Computed values

formula  symmetry  system  functional  result
RhCu4Al5  C2/m, #12  +4.5% biaxial strain in the (010) plane  r2SCAN+rVV10  V/N 14.6 A^3/atom
Mn2FeAs  F-43m, #216  +1% biaxial strain in the (110) plane  PET-OMat-S (machine-learned potential)  V/N 11.8 A^3/atom
Sc2RuCu  Fm-3m, #225  -  r2SCAN+SOC  formation energy -0.49 eV atom⁻¹
MgVI4  C2/m  spins 120° spiral  LDA+U  max. atomic spin moment m_s 2.721 μB; relative energy (FM start = 0) 19.51 meV per V atom